## NbWSe3Te (P3m1, trigonal), substitutional vanadium impurity at the Nb site, substituted fraction x = 1/4
HSE results
cell spin magnetic moment: 3.799 Bohr magnetons
maximum local spin moment: 1.718 Bohr magnetons

## Al2PAs (R3m), Ge substituting for P, under +1.2% of biaxial strain in the (0001) plane ({111} on the underlying cubic axes), 1 in 7
PBEsol+D3(BJ) results
remark: doubtful: the moment doesn't fit the electron count, so bands are partly filled on this k-mesh
cell spin magnetic moment: 0.776 Bohr magnetons
maximum local spin moment: 0.209 Bohr magnetons

## O3-sodium chromite (R-3m, rhombohedral), neutral vacancy on the Na sublattice (VNa), 28-atom host supercell
r²SCAN results
remark: not the ground state
cell spin magnetic moment: 20 Bohr magnetons
maximum local spin moment: 2.855 Bohr magnetons

## STO (P4/mmm, tetragonal), neutral vacancy on the Ti sublattice (VTi), +1.5% biaxial strain in the (001) plane, 30-atom supercell
r²SCAN results
cell spin magnetic moment: 4 Bohr magnetons
maximum local spin moment: 0.443 Bohr magnetons